* reaction cyclo[CH(SiH)CHCHCHCH]* → cyclo[CH(Si)CHCHCHCH]* + H* on Si-terminated NbSi2(10-12): optB88-vdW//rev-vdW-DF2 (remark: the same calculation in rev-vdW-DF2 missed its lab check) Ea from the adsorbed reactant 0.03 eV
* InGaZnO4 (space group P2/m), Ga on Zn's site next to a vacancy of Zn, Ga and Zn ordered in rows, charge -1: DFT-r2SCAN Bader atomic charge at a single O site (distance to defect centre: 1.4 Å) -1.27 e, Bader atomic charge at a single O site (distance to defect centre: 1.6 Å) -1.29 e, Bader atomic charge at a single Ga site (distance to defect centre: 1.6 Å) 1.94 e, q_Bader(O) averaged over 4 atoms 2.8 Å from the defect center -1.29 e, q_Bader(Ga) averaged over 4 atoms 2.8 Å from the defect center 1.92 e, Bader charge of one O atom 3.4 Å from the defect center (lower value of the 2 types at that distance) -1.29 e
* reaction CH3OH* + F* → CH3O* + HF* on the W(110) surface: RPBE//rev-vdW-DF2 (remark: a lower minimum lies just before the saddle) activation barrier from reactants adsorbed at infinite separation 0.51 eV
* an isolated pair of neutral Ne and Mn atoms, lowest electronic state found, positive if the Mn end is positive: scalar-relativistic r²SCAN μ(R = 0.4 Å) 1.91 D, μ(R = 0.45 Å) 2.04 D, μ(R = 0.5 Å) 1.57 D, μ(R = 0.6 Å) 0.43 D, μ(R = 0.7 Å) -0.71 D, μ(R = 0.8 Å) -1.69 D
* Si0.5Ge0.5(001)-(2×1) at the Si in-plane lattice parameter (ε = −2.0%), otherwise clean, reaction H* + H* → H2(g) (recombinative desorption) at the two atoms of one dimer (Si-H and Ge-H), 2.36 nm² surface cell: transition-state theory on r²SCAN+rVV10 (remark: this method missed its lab check on barriers; a higher saddle may lie on the way; one random arrangement of the alloy; other bonds change too; the reference surface relaxed to a lower form; the surface rearranged as it relaxed) base-10 logarithm of the barrier-crossing rate constant in s⁻¹ at 400 °C -1.6, base-10 logarithm of the barrier-crossing rate constant in s⁻¹ at 600 °C 1.9, base-10 logarithm of the barrier-crossing rate constant in s⁻¹ at 800 °C 4.1, base-10 logarithm of the barrier-crossing rate constant in s⁻¹ at 1000 °C 5.6
* the reaction Mo(PF3)6(g) + 6 (CH3)2NNH2(g) → Mo(s) + 12 HCN(g) + 6 PH3(g) + 18 HF(g): RPBE//rev-vdW-DF2 (remark: this method missed its lab check, putting depositions too far uphill) ΔE_rxn (electronic) 22.87 eV, Gibbs free energy of reaction at 200 °C and 1 bar partial pressure of each gas -1.89 eV, Gibbs free energy of reaction at 300 °C and 1 bar partial pressure of each gas -6.33 eV, Gibbs free energy of reaction at 400 °C and 1 bar partial pressure of each gas -10.77 eV
* transformation of H3PO4 plus SiH3(OH) into H2O plus P(O)(OH)2(OSiH3) under aqueous conditions, purely implicit solvation in pure water, undissociated molecules at 1 M: PBE0-D3(BJ)/SMD//B3LYP-D4 (remark: checked against only a few measurements) Gibbs free energy change for the reaction at 25 °C 2.3 kJ/mol
* Ru(0001) with 6.0×10¹⁴ Cl/cm² on its terrace, etch step *RuCl2 + *Cl → RuCl3(g) (the Ru is an adatom, and takes Cl from the terrace), 1.01 nm² surface cell: r²SCAN+rVV10 (remark: not checked against measurements) kinetic barrier 0.11 eV
* an O vacancy in amorphous In-Ga oxide (In:Ga = 1:2), 180-atom sample no. 1, Fermi level at the conduction band minimum, against ½O2: HSE06 (relaxed in HSE06) (remark: a learned potential made the glass; not checked against measurements; a lower path may be missing) ΔEf(min) + ΔEm(long-range) for charge state +2 3.55 eV
* gas-phase reaction SnMe3(OtBu) → SnMe3(OH) + Me2C=CH2: transition-state theory on ωB97M-V//PBE0-D3(BJ) (remark: not checked against measurements) log10 of the high-pressure-limit rate constant in s⁻¹ at 200 °C -14.0, log10 of the high-pressure-limit rate constant in s⁻¹ at 300 °C -9.2, log10 of the high-pressure-limit rate constant in s⁻¹ at 400 °C -5.7
* aqueous cleavage of the Ga-N bond of [Ga(OH)3-NH2]⁻ (a cluster model of GaN in an alkali) by acid hydrolysis with H3O⁺, 3 more waters included explicitly, 1 mol dm⁻³ etchant, proceeds by hydrolysis: ωB97M-V/SMD//B3LYP-D4 (remark: this method missed its lab check; the metal has fewer neighbors than in many solids, so may react far more easily than its film; the metal may hold too few waters; ωB97M-V's barriers on metals are below measured ones) free energy of activation ΔG_act (25 °C, max. rise from reactants or any prior minimum) 38.9 kJ/mol, log₁₀(k_TST/s⁻¹) per bond (25 °C, [etchant] = 1 M) 6.0
* amorphous indium gallium zinc oxide with an atomic ratio of In:Ga:Zn = 1:2:1, Ga atom (with a share of the trapped electrons; neighbours O at 1.84, 1.86 and 1.89 Å; nearest metal In at 2.67 Å; 4.7 Å from the defect) at interstitial H (charge -1; as a hydroxyl; nearest metals Ga at 2.4 Å, In at 2.5 Å, Ga at 3.0 Å, In at 3.3 Å and Ga at 3.3 Å): HSE06 on r²SCAN geometries (remark: such values missed their lab check; a learned potential made the glass; metals trap two of the electrons, and in HSE06 such forms are almost never as stable as charge +1; includes a lasting rearrangement of the glass) ⁷¹Ga C_Q -8.4 MHz, EFG asymmetry parameter η 0.57